{"formula": "La11Rh4In9(010) slab", "sg": "Cmmm, no. 65", "xc": "r2SCAN meta-GGA", "work function [eV]": 2.32}
{"formula": "ZrAl2Ge", "sg": "I4/mmm, no. 139", "xc": "r2SCAN meta-GGA", "calculated density [g/cm³]": 5.23, "energy relative to the most stable decomposition products [meV per atom]": 89, "cohesive energy (E_coh) [eV per atom]": 4.61, "electronic density of states at the Fermi level N(EF) [per eV per atom]": 0.45}
{"formula": "Ti6Sn4W3MoO32(1-12) slab", "sg": "P1, no. 1", "xc": "band alignment in G0W0 (on r²SCAN's bands)", "remark": "from the mean of two faces 0.3 eV apart; a learned potential puts a cut that couldn't be used 0.34 J/m² lower", "ionization energy (G0W0) [eV]": 8.99, "EA (G0W0, most stable surface) [eV]": 5.20}
{"formula": "BeAl2O4(111) slab", "sg": "Pnma, no. 62", "xc": "r2SCAN meta-GGA", "E_surf [J m-2]": 1.99}
{"formula": "MgTi3Fe2Zn", "sg": "Cmmm, no. 65", "xc": "r2SCAN meta-GGA", "compression modulus [GPa]": 94}
{"formula": "Ca23PbW7PoO48", "sg": "P-1, no. 2", "xc": "r2SCAN meta-GGA", "magnetic moment [μB per atom]": 0.00}
{"formula": "Li2LaSiN3", "sg": "C2/m, no. 12", "xc": "r2SCAN meta-GGA", "calculated E_gap [eV]": 1.69}
{"formula": "Li2Ni6O7", "sg": "R-3m, no. 166", "xc": "r²SCAN+U+rVV10", "compression modulus [GPa]": 183}
{"formula": "TlCoTe2", "sg": "P-3m1", "xc": "r²SCAN+rVV10", "magnetic moment [μB per atom]": 0.00}
{"formula": "Ba7Ga6C36", "sg": "P-62m, no. 189", "xc": "r²SCAN+rVV10", "V/N [Å^3/atom]": 15.1}
{"formula": "Si3AsH6", "sg": "P-3", "xc": "r2SCAN meta-GGA", "ε∞ (r2SCAN)": 2.55}
{"formula": "CdTiO3", "sg": "Pnma, no. 62", "xc": "r²SCAN+U", "magnetic moment [μB per atom]": 0.00}